Computed values

r2SCAN on r2SCAN+rVV10 geometries run on Ir(111) with one fcc-bound O atom per four top-layer Ir atoms (2×2 periodicity), C atom (bonded to 3 H and Si; one of 3 alike) of intact adsorbed SiMe3F, coverage 0.98 per nm² finished: ground-state QTAIM charge of C = -0.77 e, peak-to-peak variation of the initial-state carbon 1s shift among like atoms = 0.08 eV
r2SCAN on r2SCAN+rVV10 geometries run on clean Cu(100), C atom (bonded to 3 H and Si; one of 2 alike) of intact adsorbed SiMe2(NMe2)2, coverage 0.99 per nm² finished: ground-state QTAIM charge of C = -0.77 e, peak-to-peak variation of the initial-state carbon 1s shift among like atoms = 0.20 eV